Q: What does rVV10 give for the UMoC<sub>2</sub> (001) surface (Pnma) (film thickness 16.5 Å)?
A: The density of states within about 0.2 eV of the Fermi level is 1.088 states/eV per atom.

Q: What does r2SCAN+rVV10 give for a neutral interstitial B atom (B<sub>i</sub>) in Ru<sub>2</sub>Co<sub>3</sub>Ni (Pm) (36-site supercell)?
A: The density of states within about 0.4 eV of the Fermi level is 0.978 states/eV per atom, the spin polarisation near the Fermi level is -26.57 %, the net spin moment of the cell is 39.03 μB and the largest spin moment on one atom is 2.018 μB.

Task: estimate the DFT (LDA) result for a neutral H interstitial in Mg2Ga2S5 (P-3m1) (36-atom cell).
Answer: computed widest gap near the Fermi level 1.379 eV and computed gap between filled and empty levels 0.000 eV

Q: What does PBEsol+D3 give for a neutral interstitial Li atom (Li<sub>i</sub>) in CsClF<sub>6</sub> (R-3) (24-site supercell, all Δμ = 0 relative to the elemental phases) (remark: doubtful: it includes the strain energy of another functional's geometry)?
A: The formation energy is -3.3 eV.